With transition-state theory on r2SCAN+rVV10, we obtain for the reaction C7H18NO3Si* + H* → C7H19NO3Si at a full inhibitor layer of (3-aminopropyl)triethoxysilane (bound by APTES + H* → SiC7H18NO2* + C2H6O; 1.7 per nm²) on amorphous HfO2 with 6.7 OH/nm² (1.19 nm² supercell) (remark: this method missed its lab check on layers' densities and losses; one patch of a glass that a learned potential made; the reference surface relaxed to a lower form) a Arrhenius activation energy of the forward reaction (250 °C) of 1.21 eV, a log10 of the prefactor of the forward reaction in s⁻¹ (250 °C) of 13.2, a log10 of the rate constant of the forward reaction in s⁻¹ (250 °C) of 1.6, a log10 of the reverse rate constant in s⁻¹ (250 °C) of 12.5, a Arrhenius activation energy of desorption of the gaseous product (250 °C) of 2.78 eV and a log10 of the prefactor of desorption of the gaseous product in s⁻¹ (250 °C) of 22.4.
With transition-state theory on rev-vdW-DF2//r2SCAN+rVV10, we obtain for the reaction SiC4H10* + SiC4H9* + H* → Si2C4H11* + C4H9* at a full inhibitor layer of butylsilane (bound by SiH3(nBu) → SiC4H10* + H2; 6.3 per nm²) on Ru (0001), bare (1.57 nm² supercell) (remark: r2SCAN+rVV10 missed its lab check on layers' densities and losses; with estimated vibrations) a Arrhenius activation energy of the forward reaction (250 °C) of 2.29 eV, a log10 of the rate constant of the forward reaction in s⁻¹ (250 °C) of -8.7 and a log10 of the forward rate per site in s⁻¹, ignoring the reverse reaction (250 °C) of -8.7.
Calculations on the reaction C7H18NO3Si* + H* → C7H19NO3Si at a full inhibitor layer of (3-aminopropyl)triethoxysilane (bound by APTES + H* → SiC7H18NO2* + C2H6O; 0.9 per nm²) on amorphous Al2O3 with 7.2 OH/nm² (1.11 nm² supercell) with transition-state theory on optB88-vdW//r2SCAN+rVV10 (remark: r2SCAN+rVV10 missed its lab check on layers' densities and losses; one patch of a glass that a learned potential made; the slab has a lower form) yield a Arrhenius activation energy of the forward reaction (250 °C) of 0.67 eV, a log10 of the rate constant of the forward reaction in s⁻¹ (250 °C) of 6.7, a log10 of the reverse rate constant in s⁻¹ (250 °C) of 10.8, a Arrhenius activation energy of desorption of the gaseous product (250 °C) of 2.04 eV and a log10 of the rate constant of desorption of the gaseous product in s⁻¹ (250 °C) of 0.0.
Calculations on the reaction C2H5S* → C2H5* + S* at a full inhibitor layer of diethyl disulfide (bound by Et2S2 → 2 C2H5S*; 2.7 per nm²) on bare W(110) (1.48 nm² cell) with transition-state theory on rev-vdW-DF2//r2SCAN+rVV10 (remark: r2SCAN+rVV10 missed its lab check on layers' densities and losses; with estimated vibrations) yield a Arrhenius activation energy of the forward reaction (250 °C) of 0.21 eV, a log10 of the rate constant of the forward reaction in s⁻¹ (250 °C) of 11.1 and a log10 of the forward rate per site in s⁻¹, ignoring the reverse reaction (250 °C) of 11.1.
With transition-state theory on optB88-vdW//r2SCAN+rVV10, we obtain for the reaction C2F3O2* → CF3* + CO2 at a full inhibitor layer of CF3COOH (bound by CF3COOH → C2O2F3* + ½ H2; 5.6 per nm²) on bare TiN(100) (1.78 nm² cell) (remark: r2SCAN+rVV10 missed its lab check on layers' densities and losses; a higher saddle may lie on the way; with estimated vibrations) a Arrhenius activation energy of the forward reaction (250 °C) of 2.75 eV, a log10 of the rate constant of the forward reaction in s⁻¹ (250 °C) of -13.3 and a log10 of the reverse rate constant in s⁻¹ (250 °C) of 3.7.
Calculations on the reaction C5H14NSi* → CH2* + C4H12NSi* at a full inhibitor layer of (dimethylamino)trimethylsilane (bound by SiMe3(NMe2) → SiC5H14N* + ½ H2; 2.0 per nm²) on Rh (111), bare (0.99 nm² supercell) with transition-state theory on optB88-vdW//r2SCAN+rVV10 (remark: r2SCAN+rVV10 missed its lab check on layers' densities and losses; its electronic state is in doubt; r2SCAN+rVV10's magnetism here may be an artefact; with estimated vibrations) yield a Arrhenius activation energy of the forward reaction (250 °C) of 0.28 eV, a log10 of the rate constant of the forward reaction in s⁻¹ (250 °C) of 10.3 and a log10 of the forward rate per site in s⁻¹, ignoring the reverse reaction (250 °C) of 10.3.
Calculations on the reaction C4H9S* → C4H8 + SH* at a full inhibitor layer of butanethiol (bound by BuSH → C4H9S* + H*; 2.5 per nm²) on clean TiC(100) surface (1.21 nm² supercell) with transition-state theory on rev-vdW-DF2//r2SCAN+rVV10 (remark: r2SCAN+rVV10 missed its lab check on layers' densities and losses) yield a Arrhenius activation energy of the forward reaction (250 °C) of 1.20 eV and a log10 of the rate constant of the forward reaction in s⁻¹ (250 °C) of 3.0.
Calculations on the reaction C3H9Si* → CH3* + C2H6Si* at a full inhibitor layer of (diethylamino)trimethylsilane (bound by SiMe3(NEt2) → C4H10N* + SiC3H9*; 1.3 per nm²) on Mo (110), bare (1.54 nm² supercell) with transition-state theory on r2SCAN+rVV10 (remark: this method missed its lab check on layers' densities and losses; with estimated vibrations) yield a Arrhenius activation energy of the forward reaction (250 °C) of 0.45 eV, a log10 of the prefactor of the forward reaction in s⁻¹ (250 °C) of 13.1, a log10 of the rate constant of the forward reaction in s⁻¹ (250 °C) of 8.7 and a log10 of the forward rate per site in s⁻¹, ignoring the reverse reaction (250 °C) of 8.7.